Computed values

Within r2SCAN, LaSc2Co (P4/mmm) is found to have an E_form of -0.1 eV/atom.
Sr2Cu2In3 (C2/m) was studied in r2SCAN, where its average partial charge on strontium by Bader partitioning equals 1.30 e, its average partial charge on copper by Bader partitioning equals -0.62 e and its average partial charge on indium by Bader partitioning equals -0.45 e.
Within r2SCAN+rVV10, the Pd-Pt-Bi compound PdPt₂Bi₄ (C2/m, No. 12) is found to have an orbital-resolved DOS at EF for Pd 4d (eV⁻¹ per Pd atom) of 0.33, an orbital-resolved DOS at EF for Pt 5d (eV⁻¹ per Pt atom) of 0.25, an orbital-resolved DOS at EF for Bi 6s (eV⁻¹ per Bi atom) of 0.050 and an orbital-resolved DOS at EF for Bi 6p (eV⁻¹ per Bi atom) of 0.51.
Within r2SCAN, Sn5As4S (I4/mmm) is found to have an optical absorption per unit volume of a small spherical particle in water between 400 and 700 nm of 8.8 μm²/μm³ and an optical absorption per unit volume of a small spherical particle in water between 700 and 1350 nm of 4.6 μm²/μm³.
Within r2SCAN+rVV10, NH4Zn(NH3)PO4 (P21/c) is found to have a dE_g/dP of 113 meV/GPa, a calculated V(dE_g/dV) of -4.03 eV, a calculated hydrostatic deformation potential of the lowest direct gap (dE/d ln V) of -3.81 eV and an incompressibility K of 35.8 GPa.
Y2NiAu (Amm2) was studied in r2SCAN, where its reflectance at 450 nm equals 53 %, its reflectance at 550 nm equals 60 %, its reflectance at 633 nm equals 56 % and its reflectance at 650 nm equals 57 %.
C₁₄H₁₈N₄O₄ (P2₁/c, No. 14) was studied in r2SCAN+rVV10 shifted to the HSE06 gap, where its refractive index in the long-wavelength limit equals 1.73, its ε∞ equals 3.01, its index of refraction at 589 nm equals 1.77, its birefringence in the long-wavelength limit equals 0.303, its birefringence at 589 nm equals 0.334 and its reciprocal dispersive power equals 30.
C10H16N2O7 (P1) was studied in r2SCAN+rVV10, where its shortest H–O distance equals 0.97 angstrom, its shortest H–N distance equals 1.01 angstrom, its shortest C–H distance equals 1.08 angstrom, its shortest C–O distance equals 1.22 angstrom, its shortest C–N distance equals 1.33 angstrom and its NN C–C separation equals 1.36 angstrom.